Calculations on a neutral vacant Ir site (VIr) in Co3IrSi4 (R3) (relative to the pure elements, supercell of 32 atoms) with DFT-r2SCAN yield a defect formation enthalpy ΔHf of 1.64 eV.
With DFT-PBE, we obtain for a (001)-oriented surface of gold (I4/mmm) (5.7 Å thick film) (remark: doubtful) a N(E) within ~0.2 eV of EF of 0.310 states/eV per atom.
Calculations on In3P2As (I4/mmm) with PET-MAD-S 1.6 (machine-learned potential) yield an isotropic shear modulus μ (Hill approximation) of 41.30 GPa, a polycrystalline Young's modulus (Hill) of 104.1 GPa, a c11 of 124.0 GPa, a c12 of 57.83 GPa, a c13 of 34.30 GPa and a c33 of 150.3 GPa.
Calculations on a neutral vacant Li site (VLi) in In2RuLi (Fm-3m) (32-site supercell) with DFT-PBEsol yield a N(E) within ~0.4 eV of EF of 0.469 states/eV per atom.
Calculations on AlFe4GeO8 (F-43m) with DFT-r2SCAN yield a net magnetic moment μ of 1.21 μ_B/atom.
With DFT (LDA), we obtain for a (11-20)-oriented surface of cadmium silicon arsenide (R3m) (6.2 Å thick film) a workfunction of 5.15 eV.
With DFT-PBEsol, we obtain for a (110)-oriented surface of anatase-type stannic oxide (5.7 Å thick film) a mean distance to the closest neighbouring atom of 1.976 Å, a separation of the film's two opposite outermost atomic planes of 4.686 Å and a shortest interatomic contact of 1.942 Å.
Calculations on Ta2YLaO8 (P1) with HSE06@PBE yield a calculated Eg of 4.77 eV.
Calculations on the (11-20) surface of CoCu3Al2 (R-3m) (3.9 Å film) with DFT-PBEsol yield a workfunction of 4.46 eV.
With EAM (force field), we obtain for WMo6 (R-3) (remark: without LO-TO splitting) a highest Γ-point phonon frequency of 264 cm^-1.
Calculations on a neutral N antisite on the C site (N(C)) in VTiCN (P4/mmm) (32-site supercell) with DFT-PBEsol yield a N(E) within ~0.4 eV of EF of 0.496 states/eV per atom.
With DFT-PBEsol, we obtain for a (001)-oriented slab of titanium monosilicide (~10 Å thick, outermost Si replaced by Al) a N(E) within ~0.2 eV of EF of 0.783 states/eV per atom, a spin polarization ratio near the Fermi energy of -8.16 % and a largest on-site spin moment of 0.454 Bohr magnetons.